Computed values

Compound, Symmetry, Case, Theory, Remark, Result
unsupported 8-cation-layer Hf₀.₅Zr₀.₅O₂ (112) slab cleaved from the tetragonal P42/nmc phase, -, "orientation given in the axes of a 3.6 × 3.6 × 5.2 Å cell, Hf planes alternating with Zr planes, 1 NH₃ per surface, in-plane cell area 37 Å²", one-shot HSE06 on r2SCAN+rVV10 orbitals and geometries, not checked against measurements; it may have no barrier to the lower form; sensitive to the arrangement of H; only metastable; the k-mesh can miss a band edge, "electron affinity (EA) from the bulk conduction band minimum, higher-vacuum-level face 2.05 eV; depth of the bulk conduction band minimum below vacuum on the lower-vacuum-level side 1.92 eV"
amorphous indium-zinc oxide (1:3 In:Zn), -, "O atom (neighbours Zn at 1.97 Å (which has 4 O), Zn at 2.01 Å (4 O), In at 2.10 Å (5 O), In at 2.34 Å (6 O)), pristine structure from quench run 5, 1 eV line broadening, absolute energy scale set by the measured peak of ZnO", r2SCAN with a full core hole, such values missed their lab check; a learned potential made the glass, "oxygen K-edge XAS onset (0.25 Mb cross-section threshold) 531.76 eV; centroid energy of the O K-edge absorption spectrum between 528 and 548 eV 538.50 eV; E_peak (O K-edge XAS, peak 1 of 2) 533.7 eV; photon energy of O K-edge absorption peak 2 of 2 539.6 eV"
Ir, Fm-3m, "cleavage through a sheet of interstitial H in the (111) plane, 7.82 H per nm² or 1 per 2 primitive cells of the plane, neutral cell, cut between atomic planes 2.22 Å apart", r2SCAN+rVV10 on r2SCAN geometries, not checked against measurements, "change in work of separation per H solute atom vs. the undoped crystal, without surface relaxation -1.37 eV; critical stress σc for rigid cleavage, estimated at the r²SCAN peak-stress opening 32.9 GPa; relative change in peak traction compared with the pure crystal, estimated at the r2SCAN peak opening -26.9 %"
"Ru(0001), with a quarter layer of O in hcp hollows (2×2)", -, "C atom (in C6H6, which has no bond to the surface; bonded to H and 2 C; one of 6 alike) of reacted (benzene)(1,3-cyclohexadiene)ruthenium (split into C6H8Ru (on O and Ru) and C6H6 (with no bond to the surface)), coverage 0.99 per nm²", r2SCAN+rVV10, other products may be lower, C–H bond length 1.08 Å; d_min(C–C) 1.39 Å; longest C-C bond distance 1.40 Å; perpendicular height above the outermost heavy atom of the adsorbate-free substrate 2.1 Å
"GaN:P (P63mc, [P] = 1.2×10²¹ cm⁻³, 2.78% of N sites)", -, "periodic dopants in the neutral charge state, lattice vectors of the r2SCAN-relaxed undoped host, spin-orbit effects omitted", r2SCAN, not checked against measurements, "v_doped/v_undoped (conduction band velocity, supercell folding corrected, at the filling level for one electron per dopant) 0.99; unfolded CB spectral weight at EF assuming 1 e⁻ per dopant 95 %; P character of the conduction band at the Fermi level corresponding to one electron per dopant 0.8 %; replaced-atom character of the undoped conduction band at the energy corresponding to a filling of one electron per dopant 1.8 %"
ZnO (zinc monoxide), -, "vacant Zn site paired with Si on the Zn site, charge 0, C1 symmetry, local vibrational mode: the 5th highest of 5 found about its light atoms, mostly of atoms other than the defect's Si, in a phonon gap", r2SCAN, "its lab check passed, but had no case like this; further local modes may be missing", Δω_harm (²⁸Si→³⁰Si at defect Si) -0.7 1/cm
aqueous cleavage of the Si-O bond of Si(OSiH3)2(CH3)-OSiH3 (a cluster model of a low-k organosilicate) by water (helped by F⁻), -, "3 extra explicit H2O, [etchant] = 1 M, associative pathway", LC-ωPBE-D3(BJ)/SMD//B3LYP-D4, this method missed its lab check, "G(first intermediate, adduct) − G(separated reactants) at 25 °C 66.8 kJ/mol; Gibbs energy ΔG at 25 °C of transition state 2 (2 hydrogen transfers) referenced to infinitely separated reactants 93.7 kJ/mol; ΔG of the second intermediate vs. separated reactants (adduct, 25 °C) 82.7 kJ/mol; G_rel of the 3rd TS (Si–O bond scission with H transfer, T = 25 °C, zero at isolated reactants) 84.0 kJ/mol"
amorphous indium-zinc oxide (5:1 In:Zn), -, "O atom (bonded to 4 In; 2.78 Å from the defect) at an O vacancy (charge 0; the missing O was bonded to 3 In and 1 Zn; nearest metals In at 2.0 Å, In at 2.2 Å, In at 2.5 Å, Zn at 3.3 Å and In at 3.5 Å)", LAK on r2SCAN geometries, such values missed their lab check; a learned potential made the glass; it may ionize in a larger cell, ¹⁷O quadrupolar coupling constant C_Q -2.72 MHz
amorphous In-Ga-Zn-O (In:Ga:Zn = 3:2:1), -, "O atom (bonded to 1 In, 1 Ga and 2 Zn; 3.22 Å from the defect) at interstitial H (charge -1; as a hydroxyl; nearest metals Ga at 2.5 Å, In at 2.6 Å, Zn at 2.6 Å, Zn at 3.0 Å and In at 3.1 Å)", r2SCAN, "such values missed their lab check; a learned potential made the glass; it may ionize in a larger cell; metals trap two of the electrons, and in HSE06 such forms are almost never as stable as charge +1; includes a lasting rearrangement of the glass", ¹⁷O quadrupolar coupling constant C_Q -2.05 MHz; asymmetry parameter η of the electric field gradient tensor 0.61
gas-phase oxidative addition of CH₃OH to Ir(Me-amd)(CO) to give IrH(Me-amd)(CH₃O)(CO), -, "Me-amd: N,N'-dimethylacetamidinate", ωB97X-D3(BJ), -, "reaction entropy ΔSr (298 K, 1 bar) -178.5 J/(mol K); reaction zero-point energy change ΔE_ZPE -0.9 kJ/mol"
Ta₅N₆, "P6₃/mcm, #193", "C hopping between interstitial positions, at the rate-limiting saddle point for three-dimensional migration, C adjacent to 3 N and 4 Ta, while at equilibrium C replaces one N and pushes it off its site", r2SCAN, "the real crystal is probably full of vacancies, unlike this ideal one", lower C vibrational frequency ħω normal to the jump path in a rigid host lattice 100 meV; energy ħω of the higher of the two C modes transverse to the diffusion path (frozen lattice) 117 meV
Si (elemental silicon), -, "substitutional Ir dopant, 1E20 defects/cc, defect charge -1, free-carrier scattering off", r2SCAN + T-matrix and Boltzmann transport, "this method missed its lab check on dopants that give free carriers; rough, as its electronic state depends on the k-points", suppression of the phonon thermal conductivity at 300 K 77 %; defect-induced thermal resistivity at 300 K 20 m K/kW
monoclinic ZrO2, P21/c, "N on O's site next to Ti on Zr's site, charge +2, spin 1/2, on the O site with 3 Zr at a mean 2.09 Å, about C1 symmetry, nucleus: O with 1 Ti at 1.94 Å and 2 Zr at 2.14 to 2.23 Å, 2.47 Å from the atom with the most spin", r2SCAN on HSE06 geometries, in a test radical the isotropic part was over 25% off the all-electron value, ¹⁷O Fermi contact term -15.2 MHz; anisotropic ¹⁷O hyperfine coupling constant b (A∥ = a + 2b) -9.59 MHz
galena (PbS), Fm-3m, Si on Pb's site, DD-RSH-CAM, this method missed its lab check, upper limit of the stable charge-state range 2 e; q_min (lowest stable charge state) 0.00 e
one Cd atom on free-standing monolayer GaSe with one Se vacancy in the upper face, -, -, rev-vdW-DF2 on r2SCAN+rVV10 geometries, the same calculation in r2SCAN+rVV10 missed its lab check, "ETS (through-sheet penetration, free atom = 0) 1.30 eV; transition-state energy of through-layer migration, adatom on the pristine layer as reference 1.42 eV"
rhombohedral lanthanum aluminium oxide, -, Au on the La site, r2SCAN with HSE06 band edges, "spin-orbit coupling matters here, and is left out; less sure for a partly filled d or f shell; r2SCAN misplaces the host's 4f levels; the host's gap may be too narrow", (-2/-3) thermodynamic transition level above the valence band edge 4.89 eV; (-2/-3) thermodynamic transition level below the conduction band edge 0.43 eV
GaP (gallium monophosphide), -, "Os on the Ga site, charge 0, spin 1/2, about C3v symmetry, nucleus: Os with 4 P at 2.27 to 2.30 Å, part of the defect and with the most spin", r2SCAN on HSE06 geometries, "transition-metal guests' couplings missed their lab check; the orbital term is left out, and may be large; the isotropic part lacks core polarization; in a test radical the isotropic part was over 25% off the all-electron value", ¹⁸⁹Os anisotropic hyperfine parameter b (A∥ = a + 2b) 81.5 MHz
single germanium adatom on a bare NiAl(110) surface, -, -, rev-vdW-DF2, not checked against measurements, Eb of the adatom relative to the free atom (negative = bound) -3.956 eV
chlorine transfer to the surface (MoCl₄* → MoCl₃* + Cl*) on tetragonal MoSi₂(112) with Si termination and an initial Si adatom density of 16.9 nm⁻², -, surface cell area 1.24 nm², harmonic transition-state theory on RPBE//rev-vdW-DF2, "the layer has a lower arrangement that the search missed; the surface itself rearranges; counts from the reactant's rearranged layer; the barrier may be too low, as DFT didn't follow the whole path; may be too fast, as any rise to the separated fragments isn't counted", log10 of the fraction of gas-phase collisions with the surface that lead to reaction at 300 °C 0.0
CoCl2 adsorbed on Al/Co-terminated CoAl(110) precovered with 5.5 C2H5 per nm², -, 0.91 nm² cell, rev-vdW-DF2, "this method missed its lab check on clean surfaces; the layer rearranges into a higher form than its reference, and a lower one may exist; it may split as it lands; the search may have missed a lower arrangement of the layer", adsorption energy difference from the bare surface (positive if weaker) 1.19 eV
zincblende Ge₀.₅Si₀.₅, -, "vanadium on the Si site, ordered structure, charge state -1, 2 unpaired electrons", r2SCAN + T-matrix, "not checked against measurements; leaves out scattering by the defect's spin or reorientation; the real, disordered material conducts heat much less well", "minimum resonant phonon-scattering frequency, sharp or broad, from the phase shifts δ(ω) 2.7 THz"
amorphous gallium-zinc oxide (2:1 Ga:Zn), -, "Zn atom (bonded to 5 O; to 4 O without the defect; 3.92 Å from the defect) at an O vacancy with one H 2.0 Å away (charge -1; as H on metal; the missing O was bonded to 2 Ga and 2 Zn; the metals nearest to the vacant site are Ga at 1.5 Å, Zn at 1.6 Å, Ga at 2.0 Å, Zn at 2.7 Å and Zn at 2.8 Å)", r2SCAN, such values missed their lab check; a learned potential made the glass; metals trap two of the electrons, ⁶⁷Zn quadrupolar coupling constant C_Q 25.2 MHz; asymmetry parameter η of the electric field gradient tensor 0.35
hydroxylated (1̄11)-oriented monoclinic HfO₂ surface with 2.3 × 10¹⁴ terminal and 2.3 × 10¹⁴ bridging OH per cm², -, "band of the O-H stretch of hydrogen-bonded OH bonded to two Hf (the lower in wavenumber of 2 such; one mode per cell) at the reacting site after the step O-H* + SiCl4 → O-SiCl3* + HCl, cell area 1.3 nm²", r2SCAN+rVV10, such values missed their lab check in r2SCAN+rVV10; the product may have lower forms; rough for a hydrogen-bonded group, anharmonicity-corrected wavenumber (Morse model) 2967 1/cm
Nb₄N₃, "I4/mmm, #139", "Zn on the N site, most stable of the symmetry-inequivalent sites, chemical-potential limits from the pure elements or the onset of spontaneous vacancies, other compounds neglected", optB86b-vdW on r2SCAN geometries, not checked against measurements, heat of solution of bulk zinc at the Nb-rich limit 3.73 eV; heat of solution of bulk zinc at the N-rich limit 6.41 eV